DFT results

According to r²SCAN+rVV10, dicarbonyl(cyclopentadienyl)cobalt adsorbed on a full inhibitor layer of acetylacetone (enol) (bound by Hacac → C5H7O2* + ½ H2; 2.5 per nm²) on clean (0001) surface of ruthenium (1.57 nm² cell) (remark: it binds more strongly between the inhibitors) has a shortest distance from the molecule's H to an inhibitor's H of 2.19 Å, a height of the precursor's Co above the undisturbed layer's top heavy atom of -0.1 Å and a net Bader charge of the adsorbed molecule of -0.01 e.
According to r²SCAN+rVV10, tetrakis(ethylmethylamido)hafnium adsorbed on a full inhibitor layer of ethanol (bound by EtOH → C2H5O* + ½ H2; 6.7 per nm²) on clean (110) surface of tungsten (1.48 nm² cell) has a shortest distance from the molecule's H to an inhibitor's H of 2.23 Å, a height of the precursor's Hf above the undisturbed layer's top heavy atom of 3.7 Å and a net Bader charge of the adsorbed molecule of 0.01 e.